{"compound": "InVO4-III", "system": "Pd_V, 1 out of 6", "method": "GW (G0W0 from r2SCAN)", "calculated widest gap near the Fermi level [eV]": 2.193, "calculated gap between filled and empty levels [eV]": 2.193}
{"compound": "Sc2Te3", "space_group": "P-1, No. 2", "system": "neutral V_Te (site 1 of 6), calculated in a cell of 40 atoms", "method": "HSE06", "remark": "doubtful: the moment doesn't fit the electron count, so bands are partly filled on this k-mesh", "calculated widest gap near the Fermi level [eV]": 0.517, "calculated gap between filled and empty levels [eV]": 0.000, "net spin moment of the cell [μB]": 1, "largest spin moment on one atom [μB]": 0.128}